formula & space group & case & functional & remark & result \\
\hline
the aqueous oxidation of the In-P bond of In(OH)2(H2O)-PH2 (a cluster model of InP) by H2O2 & - & 4 further explicit waters, etchant at 1 mol/L, multistep oxidation & LC-ωPBE-D3(BJ)/SMD//B3LYP-D4 & this method missed its lab check; the change with temperature is unreliable; B3LYP-D4 and ωB97M-V disagree, so the saddle may be misplaced; the metal has fewer neighbors than in many solids, so may react far more easily than its film; the metal may hold too few waters; ωB97M-V's barriers on metals are below measured ones & log10 of the reaction rate per bond in 1/s from the Eyring equation at 80 °C with 1 M etchant -7.3 \\
NbH$_{3}$F$_{2}$···H$_{2}$ precursor complex on the gas-phase protolysis pathway to NbH$_{4}$F + HF & - & 2S+1 = 1 & PW6B95-D3(BJ)//ωB97X-D3(BJ) & not checked against measurements & ΔH_298 with respect to the isolated reactants -3.7 kJ/mol \\
a rearranged form of amorphous SiO2 with free OH, after adsorbing 5.5 HF per nm² & - & 1.45 nm² cell & r2SCAN+rVV10 & a rebuilt layer, which a real surface needn't reach; one patch of a glass that a learned potential made & mean net Bader charge before modification, lifted surface O atoms bonded to 2 added H atoms -1.67 e; average Bader charge after modification on lifted surface O bonded to 2 added H -1.22 e \\
a-InZnO (In:Zn = 1:3) & - & O atom (bonded to 1 In and 3 Zn; 3.11 Å from the defect) at interstitial H (charge -1; as H on metal; nearest metals In at 1.8 Å, Zn at 2.5 Å, Zn at 2.6 Å, Zn at 2.7 Å and Zn at 3.2 Å) & DFT (r2SCAN) & not checked against measurements; a learned potential made the glass; usually not the lowest form at this charge; without the cell's charged background, about 0.2 eV higher per unit of positive charge; with the core hole its sign may differ & initial-state O 1s core-level binding energy shift relative to the O average in the defect-free film 0.12 eV; O 1s binding energy shift in the initial-state approximation, relative to the same atom without the defect -0.09 eV \\
platinum dialuminide & Fm$\bar{3}$m & fluorite lattice, [100] tensile loading under constant 8 GPa hydrostatic confinement, all other strains free to relax, stress and strain as increments from the hydrostatic preload & DFT (r2SCAN) & past the first instability in r2SCAN & strain perpendicular to both the pulling direction and [010] at 25% axial extension -8.8 %; strain perpendicular to both the pulling direction and [010] at 27.5% axial extension -9.4 %; strain perpendicular to both the pulling direction and [010] at 30% axial extension -10.0 %; strain perpendicular to both the pulling direction and [010] at 32.5% axial extension -10.5 %; strain perpendicular to both the pulling direction and [010] at 35% axial extension -10.9 %; strain perpendicular to both the pulling direction and [010] at 37.5% axial extension -11.4 % \\
wurtzite GaN & P63mc & Ge on Ga's site next to Mg on Ga's site, charge 0, C1 symmetry, local vibrational mode: the highest of 4, mostly of atoms other than the defect's Mg & DFT (r2SCAN) & may lie within the host's longitudinal optical band & harmonic vibrational frequency 757 cm-1 \\
Cl adsorbed on Rh(111) & - & Cl coverage 1.8 atoms/nm², lowest-energy site & rev-vdW-DF2 & - & wavenumber ν̃ of the lowest of three localised chlorine vibrations in a static lattice 131 cm-1; Cl vibrational frequency (second highest of three modes, frozen lattice) 135 cm-1; highest of the three Cl normal-mode frequencies in a rigid host 228 cm-1 \\
reaction MoCp(CO)2(NO)* → Mo(cyclo[CCHCHCHCH])(CO)2(NO)* + H* on Mo(110) precovered with 9.1 NH per nm² & - & cell cross-section 1.75 nm^2 & harmonic transition-state theory on RPBE//rev-vdW-DF2 & the layer has a lower arrangement that the search missed; the barrier may be too high, as the path starts above the reactants' lowest state; may be too fast, as any rise to the separated fragments isn't counted & decadic logarithm of the forward rate coefficient in s⁻¹ at 200 °C -10.6; decadic logarithm of the forward rate coefficient in s⁻¹ at 300 °C -6.4; decadic logarithm of the forward rate coefficient in s⁻¹ at 400 °C -3.4; log10 of the probability of reaction per impinging gas molecule at 300 °C, provided the layer does not block it -8.6 \\